Computed values

Crystal  System  Theory  Remark  Surface stress along the 5.90 Å cell edge (tensile positive) [N/m]  Surface stress σ_s perpendicular to the 5.90 Å cell vector (negative if compressive) [N/m]  Shear surface stress along the 5.90 Å cell edge (absolute value) [N/m]
free-standing (100)-cut membrane of rutile-structured TiO2 (P42/mnm) comprising 6 cationic layers  2 by 2 cell, each surface having taken up 3 NH3 for every 54 Å²  r²SCAN+rVV10  not checked against measurements  0.49  -1.64  0.00